DFT results

crystal	space group	theory	remark	formation energy from the elements [eV/atom]
CaRuAs	P-6m2	DFT (PBEsol)	-	-0.4
monoclinic Sc4PTe4	C2/m, monoclinic	vdW-DF-cx	doubtful: it includes the strain energy of another functional's geometry	-1.4
WSi	P213	SCAN	-	-0.1
tetragonal LaZnGa	P4/nmm, tetragonal	DFT (r2SCAN)	-	-0.5
Ge7C	Cm	DFT (r2SCAN)	-	0.3
tetragonal Li2HfZnIn2	I4mm, tetragonal	DFT (LDA)	-	-0.3
orthorhombic Hf2WN	Immm, orthorhombic	hybrid DFT (HSE06)	-	-0.6
orthorhombic LaNiO3	Imma, orthorhombic	DFT (PBEsol)	-	-2.3
rhombohedral SrLa2ZrO6	R3, rhombohedral	hybrid DFT (HSE06)	-	-3.5
Hf3MoIr2	Cmmm	mBEEF	-	-0.8
rhombohedral Li2CaMgCl6	R3, rhombohedral	r2SCAN+D3(BJ)	doubtful: it includes the strain energy of another functional's geometry	-2.3
tetragonal Ti4RhCu3	P4mm, tetragonal	SevenNet-0 (machine-learned potential)	-	-0.3
tetragonal Zr3Pd4As4	I-42m, tetragonal	DFT (LDA)	-	-0.7
orthorhombic InB2As2Sb	Imm2, orthorhombic	DFT (LDA)	doubtful: it includes the strain energy of another functional's geometry	0.2
orthorhombic Sc5YN6	Pmmm, orthorhombic	DFT (r2SCAN)	-	-2.1
monoclinic Sc6AsP2S3	C2/m, monoclinic	DFT (PBEsol)	-	-1.8
CrCo3	Pm-3m	OFR2	doubtful: the cell isn't fully relaxed	0.1
rhombohedral LuSc2N	R-3m, rhombohedral	MACE-MPA-0 (machine-learned potential)	-	-0.9
rhombohedral RbYSe2	R3m, rhombohedral	TPSS	doubtful: it includes the strain energy of another functional's geometry	-1.8
tetragonal ScSb2O4Cl	P4/mmm, tetragonal	DFT (PBEsol)	-	-2.1
orthorhombic Ga2STe2	Imm2, orthorhombic	SCAN+rVV10	-	-0.4
Bi2O2S	Pnnm	DFT (LDA)	-	-1.0
RbNaZnS2	C2/c	hybrid DFT (HSE06)	-	-1.1
monoclinic HfZr3Al4	Cm, monoclinic	optB88-vdW	doubtful: it includes the strain energy of another functional's geometry	-0.5